With ωB97M-V//ωB97X-D3(BJ), we obtain for the reaction of AlF3 with Si2H6 to form Al(SiH3)F2 and SiH3F in the gas phase a Eckart tunneling factor at the highest transition state (100 °C) of 1.1, a Eckart tunneling factor at the highest transition state (200 °C) of 1, a Eckart tunneling factor at the highest transition state (300 °C) of 1 and a Eckart tunneling factor at the highest transition state (400 °C) of 1.
Calculations on the gas-phase oxidative addition CoCp(CO) + H2 → CoH2Cp(CO) with ωB97M-V//ωB97X-D3(BJ) yield a Eckart tunneling factor at the highest transition state (100 °C, singlet path) of 1, a Eckart tunneling factor at the highest transition state (200 °C, singlet path) of 1, a Eckart tunneling factor at the highest transition state (300 °C, singlet path) of 1 and a Eckart tunneling factor at the highest transition state (400 °C, singlet path) of 1.
Calculations on the gas-phase silylation MoCl5 + SiH4 → Mo(SiH3)Cl4 + HCl with ωB97M-V//ωB97X-D3(BJ) (ωB97X-V for some structures) yield a Eckart tunneling factor at the highest transition state (100 °C) of 1.3, a Eckart tunneling factor at the highest transition state (200 °C) of 1.2, a Eckart tunneling factor at the highest transition state (300 °C) of 1.1 and a Eckart tunneling factor at the highest transition state (400 °C) of 1.1.
With ωB97M-V//ωB97X-D3(BJ), we obtain for the gas-phase reaction MoH2Cp2 + Si(NH2)4 → MoH2(NHSi(NH2)3)Cp + CpH (second reactant: a molecular model of an amino group; surface modeled: silicon nitride) (remark: another of the model's groups binds in the highest saddle, which may lie too low) a Eckart tunneling factor at the highest transition state (100 °C) of 2.6, a Eckart tunneling factor at the highest transition state (200 °C) of 1.8, a Eckart tunneling factor at the highest transition state (300 °C) of 1.5 and a Eckart tunneling factor at the highest transition state (400 °C) of 1.3.
Calculations on the gas-phase ligand-exchange reaction RuCl4 + BH3 → RuHCl3 + BH2Cl with ωB97M-V//ωB97X-D3(BJ) yield a Eckart tunneling factor at the highest transition state (100 °C) of 1, a Eckart tunneling factor at the highest transition state (200 °C) of 1, a Eckart tunneling factor at the highest transition state (300 °C) of 1 and a Eckart tunneling factor at the highest transition state (400 °C) of 1.
Calculations on the gas-phase reaction Ru(C2H5)Cp(CO) + C6H5OH → RuH(OC6H5)(C2H5)Cp(CO) (second reactant: a molecular model of a phenolic hydroxyl; surface modeled: an oxidised carbon mask, or a resist) with ωB97M-V//ωB97X-D3(BJ) yield a Eckart tunneling factor at the highest transition state (100 °C) of 2.2, a Eckart tunneling factor at the highest transition state (200 °C) of 1.6, a Eckart tunneling factor at the highest transition state (300 °C) of 1.4 and a Eckart tunneling factor at the highest transition state (400 °C) of 1.3.
With ωB97M-V//ωB97X-D3(BJ), we obtain for the gas-phase reaction HfI4 + Si(OH)(NH2)3 → Hf(OSi(NH2)3)I3 + HI (second reactant: a molecular model of a silanol on nitride; surface modeled: silicon nitride) (remark: another of the model's groups binds in the highest saddle, which may lie too low) a Eckart tunneling factor at the highest transition state (100 °C) of 1, a Eckart tunneling factor at the highest transition state (200 °C) of 1, a Eckart tunneling factor at the highest transition state (300 °C) of 1 and a Eckart tunneling factor at the highest transition state (400 °C) of 1.
Calculations on the gas-phase reaction MoO2F2 + N2H4 → MoO2(NH2NH)F + HF with ωB97M-V//ωB97X-D3(BJ) yield a Eckart tunneling factor at the highest transition state (100 °C) of 1, a Eckart tunneling factor at the highest transition state (200 °C) of 1, a Eckart tunneling factor at the highest transition state (300 °C) of 1 and a Eckart tunneling factor at the highest transition state (400 °C) of 1.
Calculations on the gas-phase reaction H2O + SiH(NH2)3 → H2 + Si(OH)(NH2)3 (second reactant: a molecular model of a hydride on nitride; surface modeled: silicon nitride) with ωB97M-V//ωB97X-D3(BJ) yield a Eckart tunneling factor at the highest transition state (100 °C) of 2, a Eckart tunneling factor at the highest transition state (200 °C) of 1.5, a Eckart tunneling factor at the highest transition state (300 °C) of 1.3 and a Eckart tunneling factor at the highest transition state (400 °C) of 1.2.
With ωB97M-V//ωB97X-D3(BJ), we obtain for the gas-phase reaction Hf(CH3)2Cp2 + Si(OH)2(OSiH3)2 → Hf(OSi(OH)(OSiH3)2)(CH3)Cp2 + CH4 (second reactant: a molecular model of a geminal silanol; surface modeled: silica) a Eckart tunneling factor at the highest transition state (100 °C) of 1.1, a Eckart tunneling factor at the highest transition state (200 °C) of 1.1, a Eckart tunneling factor at the highest transition state (300 °C) of 1 and a Eckart tunneling factor at the highest transition state (400 °C) of 1.
Calculations on the gas-phase protolysis Ga(C2H5)3 + HI → Ga(C2H5)2I + C2H6 with ωB97M-V//ωB97X-D3(BJ) yield a Eckart tunneling factor at the highest transition state (100 °C) of 1.2, a Eckart tunneling factor at the highest transition state (200 °C) of 1.1, a Eckart tunneling factor at the highest transition state (300 °C) of 1.1 and a Eckart tunneling factor at the highest transition state (400 °C) of 1.1.
With ωB97M-V//ωB97X-D3(BJ), we obtain for the gas-phase ligand-exchange reaction PtCl2(CO)2 + SiH2I2 → PtClI(CO)2 + SiH2ClI a Eckart tunneling factor at the highest transition state (100 °C) of 1, a Eckart tunneling factor at the highest transition state (200 °C) of 1, a Eckart tunneling factor at the highest transition state (300 °C) of 1 and a Eckart tunneling factor at the highest transition state (400 °C) of 1.
Calculations on the gas-phase abstraction SiH(CH3)3 + O → Si(CH3)3 + OH with ωB97M-V//ωB97X-D3(BJ) yield a Eckart tunneling factor at the highest transition state (100 °C) of 1, a Eckart tunneling factor at the highest transition state (200 °C) of 1, a Eckart tunneling factor at the highest transition state (300 °C) of 1 and a Eckart tunneling factor at the highest transition state (400 °C) of 1.
With ωB97M-V//ωB97X-D3(BJ), we obtain for the reaction of ScCl3 with SiH4 to form Sc(SiH3)Cl2 and HCl in the gas phase a Eckart tunneling factor at the highest transition state (100 °C) of 1, a Eckart tunneling factor at the highest transition state (200 °C) of 1, a Eckart tunneling factor at the highest transition state (300 °C) of 1 and a Eckart tunneling factor at the highest transition state (400 °C) of 1.
With ωB97M-V//ωB97X-D3(BJ), we obtain for the reaction of SiH2Cl2 with Si2H6 to form SiH3SiH2Cl and SiH3Cl in the gas phase a Eckart tunneling factor at the highest transition state (100 °C) of 1, a Eckart tunneling factor at the highest transition state (200 °C) of 1, a Eckart tunneling factor at the highest transition state (300 °C) of 1 and a Eckart tunneling factor at the highest transition state (400 °C) of 1.
Calculations on the gas-phase reaction SiCl(CH3)3 + Si(NH2)3 → Si(CH3)3 + SiCl(NH2)3 (second reactant: a molecular model of a K centre, which is a threefold Si with an unpaired electron; surface modeled: silicon nitride) with ωB97M-V//ωB97X-D3(BJ) yield a Eckart tunneling factor at the highest transition state (100 °C) of 1, a Eckart tunneling factor at the highest transition state (200 °C) of 1, a Eckart tunneling factor at the highest transition state (300 °C) of 1 and a Eckart tunneling factor at the highest transition state (400 °C) of 1.